Q: What does DFT (PBE) give for rock-salt VC (+0.8% biaxial strain in the (001) plane)?
A: The electronic DOS in a window of about ±0.2 eV centered on the Fermi energy is 0.585 states/eV per atom, the Fermi velocity averaged over the Fermi surface is 4.528 10⁵ m/s, the E_strained − E_unstrained is 2.622 meV/atom and the average of the two in-plane principal stresses (tension taken as positive) is 5.450 GPa.

Q: What does DFT (r2SCAN) give for CuZr in Pm-3m (-0.5% uniaxial strain along [110])?
A: The electronic DOS in a window of about ±0.2 eV centered on the Fermi energy is 1.384 states/eV per atom, the Fermi velocity averaged over the Fermi surface is 2.918 10⁵ m/s, the E_strained − E_unstrained is 0.178 meV/atom and the uniaxial stress (tension positive) is -0.266 GPa.

Task: estimate the DFT (r2SCAN) result for Ga3Ag3TaY in P-4m2, no. 115 (+0.5% biaxial strain in the (110) plane) (remark: doubtful).
Answer: electronic DOS in a window of about ±0.2 eV centered on the Fermi energy 0.452 states/eV per atom

Q: What does DFT (PBE) give for SnNi2Mo in Fm-3m, no. 225 (+1.5% biaxial strain in the (001) plane)?
A: The electronic DOS in a window of about ±0.2 eV centered on the Fermi energy is 0.994 states/eV per atom, the Fermi velocity averaged over the Fermi surface is 2.337 10⁵ m/s, the spin polarization near E_F is 34.94 % and the largest local spin magnetic moment μ_spin is 0.830 μB.

Task: estimate the DFT (PBEsol) result for Al7Cu in C2/m, no. 12 (-3.6% biaxial strain in the (001) plane, other dimensions held).
Answer: electronic DOS in a window of about ±0.2 eV centered on the Fermi energy 0.354 states/eV per atom, E_strained − E_unstrained 29.33 meV/atom and average of the two in-plane principal stresses (tension taken as positive) -9.259 GPa

Q: What does DFT (LDA) give for HfNb3Si4 in Pm (-1.2% uniaxial strain along [100])?
A: The electronic DOS in a window of about ±0.2 eV centered on the Fermi energy is 0.538 states/eV per atom.

Q: What does DFT (PBE) give for NbSi4C3Ge2 in P3m1 (at 6 GPa)?
A: The electronic DOS in a window of about ±0.2 eV centered on the Fermi energy is 0.363 states/eV per atom.

Q: What does DFT (PBE) give for Bi2V3Sc3 in Amm2, no. 38 (at 1 GPa) (remark: doubtful)?
A: The electronic DOS in a window of about ±0.2 eV centered on the Fermi energy is 1.165 states/eV per atom.

Q: What does DFT (r2SCAN) give for In3Lu in Pm-3m, no. 221?
A: The electronic DOS in a window of about ±0.2 eV centered on the Fermi energy is 0.403 states/eV per atom.

Task: estimate the DFT (PBE) result for Al2RuCo in P4/mmm, no. 123.
Answer: electronic DOS in a window of about ±0.2 eV centered on the Fermi energy 0.595 states/eV per atom

Q: What does optB88-vdW give for PtCo2Fe3 in P4/mmm, no. 123?
A: The electronic DOS in a window of about ±0.2 eV centered on the Fermi energy is 0.770 states/eV per atom, the spin polarization near E_F is -56.18 % and the largest local spin magnetic moment μ_spin is 2.717 μB.

Q: What does DFT (PBE) give for NiPtSi2 in Pmn2_1, no. 31 (-0.8% biaxial strain in the (100) plane)?
A: The electronic DOS in a window of about ±0.2 eV centered on the Fermi energy is 0.285 states/eV per atom, the E_strained − E_unstrained is 1.065 meV/atom and the average of the two in-plane principal stresses (tension taken as positive) is -1.543 GPa.

Q: What does revPBE give for Mg2PdAl in F-43m?
A: The electronic DOS in a window of about ±0.2 eV centered on the Fermi energy is 0.257 states/eV per atom and the Fermi velocity averaged over the Fermi surface is 10.35 10⁵ m/s.

Q: What does rev-vdW-DF2 give for MoTaSe4 in P-6m2, no. 187?
A: The electronic DOS in a window of about ±0.2 eV centered on the Fermi energy is 0.442 states/eV per atom.

Task: estimate the LAK result for Hg2AsF in P-6m2, no. 187 (+1.5% biaxial strain in the (0001) plane).
Answer: electronic DOS in a window of about ±0.2 eV centered on the Fermi energy 0.270 states/eV per atom and Fermi velocity averaged over the Fermi surface 6.114 10⁵ m/s

Q: What does DFT (LDA) give for MoRu in P-6m2 (-0.8% biaxial strain in the (0001) plane)?
A: The electronic DOS in a window of about ±0.2 eV centered on the Fermi energy is 0.842 states/eV per atom, the Fermi velocity averaged over the Fermi surface is 5.451 10⁵ m/s, the E_strained − E_unstrained is 3.895 meV/atom and the average of the two in-plane principal stresses (tension taken as positive) is -5.790 GPa.

Q: What does vdW-DF-C09 give for NiCoRu in C2/m, no. 12?
A: The electronic DOS in a window of about ±0.2 eV centered on the Fermi energy is 1.455 states/eV per atom, the spin polarization near E_F is -17.44 % and the largest local spin magnetic moment μ_spin is 1.398 μB.

Q: What does DFT (PBEsol) give for Ni5PtFe2 in Pmmm, no. 47?
A: The electronic DOS in a window of about ±0.2 eV centered on the Fermi energy is 0.811 states/eV per atom, the spin polarization near E_F is -58.16 % and the largest local spin magnetic moment μ_spin is 2.899 μB.

Task: estimate the LAK result for CuSbSe2 in R3m, no. 160.
Answer: electronic DOS in a window of about ±0.2 eV centered on the Fermi energy 0.306 states/eV per atom and Fermi velocity averaged over the Fermi surface 3.233 10⁵ m/s

Task: estimate the LDA (VWN) result for Ti2VPt in Fm-3m.
Answer: electronic DOS in a window of about ±0.2 eV centered on the Fermi energy 1.114 states/eV per atom, Fermi velocity averaged over the Fermi surface 2.315 10⁵ m/s and largest local spin magnetic moment μ_spin 0.001 μB

Task: estimate the WC result for PdPtNi2 in P4mm.
Answer: electronic DOS in a window of about ±0.2 eV centered on the Fermi energy 1.456 states/eV per atom, Fermi velocity averaged over the Fermi surface 2.637 10⁵ m/s, spin polarization near E_F -61.76 % and largest local spin magnetic moment μ_spin 0.840 μB

Q: What does WC give for NiCu3 in Pmm2?
A: The electronic DOS in a window of about ±0.2 eV centered on the Fermi energy is 0.546 states/eV per atom.

Task: estimate the DFT (PBE) result for Nb.
Answer: electronic DOS in a window of about ±0.2 eV centered on the Fermi energy 1.546 states/eV per atom and Fermi velocity averaged over the Fermi surface 5.508 10⁵ m/s

Task: estimate the DFT (PBEsol) result for Ti2LaS4I in P4/mmm, no. 123.
Answer: electronic DOS in a window of about ±0.2 eV centered on the Fermi energy 0.567 states/eV per atom